Simulation summary

When KNa2BN2 in I4/mmm is calculated with DFT-r2SCAN, the change of the mean refractive index with pressure is 1.16 10⁻³ per GPa, the largest acousto-optic figure of merit for longitudinal sound is 0.40 10⁻¹⁵ s³/kg and the largest Brillouin figure n⁷p²/ρv is 86.8 10⁻⁹ m² s/kg.
When spinel In2CdS4 is calculated with DFT-r2SCAN, the change of the mean refractive index with pressure is -5.80 10⁻³ per GPa, the largest stress-optic coefficient is 26.71 per TPa, the largest acousto-optic figure of merit for longitudinal sound is 7.67 10⁻¹⁵ s³/kg and the largest Brillouin figure n⁷p²/ρv is 21.2 10⁻⁹ m² s/kg.
When Pb2CO3I2 in P2_1/c, monoclinic is calculated with r²SCAN+rVV10, the change of the mean refractive index with pressure is 36.02 10⁻³ per GPa, the largest stress-optic coefficient is 29.5 per TPa, the largest acousto-optic figure of merit for longitudinal sound is 117 10⁻¹⁵ s³/kg and the largest Brillouin figure n⁷p²/ρv is 924.5 10⁻⁹ m² s/kg.
When BaHI in P4/nmm, tetragonal is calculated with r²SCAN+rVV10, the change of the mean refractive index with pressure is 25.43 10⁻³ per GPa, the largest stress-optic coefficient is 9.66 per TPa, the largest acousto-optic figure of merit for longitudinal sound is 34.14 10⁻¹⁵ s³/kg and the largest Brillouin figure n⁷p²/ρv is 340 10⁻⁹ m² s/kg.
We ran r²SCAN+rVV10 on SrSiH6 in R-3, rhombohedral and found that its change of the mean refractive index with pressure is 14.64 10⁻³ per GPa, its largest stress-optic coefficient is 8.69 per TPa, its largest acousto-optic figure of merit for longitudinal sound is 5.66 10⁻¹⁵ s³/kg and its largest Brillouin figure n⁷p²/ρv is 296 10⁻⁹ m² s/kg.
We ran r²SCAN+rVV10 on SrRbSb in P4/nmm, tetragonal and found that its change of the mean refractive index with pressure is 1.33 10⁻³ per GPa, its largest stress-optic coefficient is 29.6 per TPa, its largest acousto-optic figure of merit for longitudinal sound is 9.72 10⁻¹⁵ s³/kg and its largest Brillouin figure n⁷p²/ρv is 80.4 10⁻⁹ m² s/kg.
We ran r²SCAN+rVV10 on Lu4Nb3O16As in P-4, tetragonal and found that its change of the mean refractive index with pressure is 3.19 10⁻³ per GPa, its largest acousto-optic figure of merit for longitudinal sound is 2.73 10⁻¹⁵ s³/kg and its largest Brillouin figure n⁷p²/ρv is 93.9 10⁻⁹ m² s/kg.
When CsTlO in C2/m is calculated with r²SCAN+rVV10, the change of the mean refractive index with pressure is 29.19 10⁻³ per GPa, the largest stress-optic coefficient is 26.8 per TPa, the largest acousto-optic figure of merit for longitudinal sound is 44.3 10⁻¹⁵ s³/kg and the largest Brillouin figure n⁷p²/ρv is 416 10⁻⁹ m² s/kg.
We ran DFT-r2SCAN on double perovskite LuBa2SbO6 and found that its change of the mean refractive index with pressure is 0.12 10⁻³ per GPa, its largest stress-optic coefficient is 2.48 per TPa, its largest acousto-optic figure of merit for longitudinal sound is 0.16 10⁻¹⁵ s³/kg and its largest Brillouin figure n⁷p²/ρv is 9.5 10⁻⁹ m² s/kg.
When Au2BaS2 in I4_1/amd, tetragonal is calculated with DFT-r2SCAN, the change of the mean refractive index with pressure is 35.19 10⁻³ per GPa, the largest stress-optic coefficient is 29.01 per TPa, the largest acousto-optic figure of merit for longitudinal sound is 83.92 10⁻¹⁵ s³/kg and the largest Brillouin figure n⁷p²/ρv is 1138.3 10⁻⁹ m² s/kg.
We ran r²SCAN+rVV10 on double perovskite Cs2NaScCl6 in Fm-3m and found that its change of the mean refractive index with pressure is 19.96 10⁻³ per GPa, its largest stress-optic coefficient is 5 per TPa, its largest acousto-optic figure of merit for longitudinal sound is 9.03 10⁻¹⁵ s³/kg and its largest Brillouin figure n⁷p²/ρv is 148.9 10⁻⁹ m² s/kg.
We ran r²SCAN+rVV10 on NaLi2Sb in Fm-3m and found that its change of the mean refractive index with pressure is -13.71 10⁻³ per GPa, its largest stress-optic coefficient is 38.9 per TPa, its largest acousto-optic figure of merit for longitudinal sound is 40.23 10⁻¹⁵ s³/kg and its largest Brillouin figure n⁷p²/ρv is 150.1 10⁻⁹ m² s/kg.
We ran r²SCAN+rVV10 on Tl4BaCl6 in P4/mmm and found that its change of the mean refractive index with pressure is 27.91 10⁻³ per GPa, its largest stress-optic coefficient is 28.8 per TPa, its largest acousto-optic figure of merit for longitudinal sound is 46.45 10⁻¹⁵ s³/kg and its largest Brillouin figure n⁷p²/ρv is 373.6 10⁻⁹ m² s/kg.
We ran DFT-r2SCAN on HgRb2O2 in I4/mmm, tetragonal and found that its change of the mean refractive index with pressure is 16.49 10⁻³ per GPa, its largest stress-optic coefficient is 10.43 per TPa and its largest acousto-optic figure of merit for longitudinal sound is 11.1 10⁻¹⁵ s³/kg.
We ran r²SCAN+rVV10 on PbSn2Cl6 in Pnma and found that its change of the mean refractive index with pressure is 56.73 10⁻³ per GPa, its largest stress-optic coefficient is 38.59 per TPa, its largest acousto-optic figure of merit for longitudinal sound is 215.82 10⁻¹⁵ s³/kg and its largest Brillouin figure n⁷p²/ρv is 1652 10⁻⁹ m² s/kg.
When RbGeI3 in Pna2_1, orthorhombic is calculated with r²SCAN+rVV10, the change of the mean refractive index with pressure is 193.11 10⁻³ per GPa, the largest stress-optic coefficient is 271.39 per TPa, the largest acousto-optic figure of merit for longitudinal sound is 1707.34 10⁻¹⁵ s³/kg and the largest Brillouin figure n⁷p²/ρv is 14939 10⁻⁹ m² s/kg.
We ran r²SCAN+rVV10 on AuBaSeF in Cmme, orthorhombic and found that its change of the mean refractive index with pressure is 18.42 10⁻³ per GPa, its largest stress-optic coefficient is 49.04 per TPa, its largest acousto-optic figure of merit for longitudinal sound is 142.95 10⁻¹⁵ s³/kg and its largest Brillouin figure n⁷p²/ρv is 1332 10⁻⁹ m² s/kg.
We ran r²SCAN+rVV10 on LiSeH in Cc, monoclinic and found that its change of the mean refractive index with pressure is 30.62 10⁻³ per GPa, its largest acousto-optic figure of merit for longitudinal sound is 41.49 10⁻¹⁵ s³/kg and its largest Brillouin figure n⁷p²/ρv is 705.3 10⁻⁹ m² s/kg.
When Na3BP2 in P2_1/c, monoclinic is calculated with DFT-r2SCAN, the change of the mean refractive index with pressure is 17.75 10⁻³ per GPa, the largest stress-optic coefficient is 85.61 per TPa, the largest acousto-optic figure of merit for longitudinal sound is 26.74 10⁻¹⁵ s³/kg and the largest Brillouin figure n⁷p²/ρv is 1317.8 10⁻⁹ m² s/kg.
When AlCsTe2 in C2/c, monoclinic is calculated with r²SCAN+rVV10, the change of the mean refractive index with pressure is 83.52 10⁻³ per GPa, the largest acousto-optic figure of merit for longitudinal sound is 242.42 10⁻¹⁵ s³/kg and the largest Brillouin figure n⁷p²/ρv is 1523.7 10⁻⁹ m² s/kg.
When olivine-type ZnLi2I4 is calculated with r²SCAN+rVV10, the change of the mean refractive index with pressure is 43.13 10⁻³ per GPa, the largest stress-optic coefficient is 5.8 per TPa, the largest acousto-optic figure of merit for longitudinal sound is 39.49 10⁻¹⁵ s³/kg and the largest Brillouin figure n⁷p²/ρv is 484.2 10⁻⁹ m² s/kg.
We ran r²SCAN+rVV10 on Cs2CaH4 in I4/mmm and found that its change of the mean refractive index with pressure is 26.50 10⁻³ per GPa, its largest stress-optic coefficient is 6.49 per TPa, its largest acousto-optic figure of merit for longitudinal sound is 15.02 10⁻¹⁵ s³/kg and its largest Brillouin figure n⁷p²/ρv is 222 10⁻⁹ m² s/kg.
We ran DFT-r2SCAN on NaMg(HCO2)3 in P2_13, cubic and found that its change of the mean refractive index with pressure is 12.74 10⁻³ per GPa, its largest stress-optic coefficient is 7.99 per TPa, its largest acousto-optic figure of merit for longitudinal sound is 2.98 10⁻¹⁵ s³/kg and its largest Brillouin figure n⁷p²/ρv is 97.4 10⁻⁹ m² s/kg.
When InTlCl2 in Fm-3m, cubic is calculated with r²SCAN+rVV10, the change of the mean refractive index with pressure is 47.73 10⁻³ per GPa, the largest stress-optic coefficient is 77.49 per TPa, the largest acousto-optic figure of merit for longitudinal sound is 207.6 10⁻¹⁵ s³/kg and the largest Brillouin figure n⁷p²/ρv is 902.8 10⁻⁹ m² s/kg.